crystal, space group, method, modulus of rigidity (Hill average) [GPa], VRH Young's modulus [GPa], ν_VRH, Vickers hardness (empirical model) [GPa], longitudinal sound speed in the polycrystalline material [km s⁻¹], vt (polycrystal) [km s⁻¹]
In3B2PAs4, "Imm2, #44", MACE-MPA-0 (machine-learned potential), 17.45, 48.17, 0.380, 2.635, 4.144, 1.824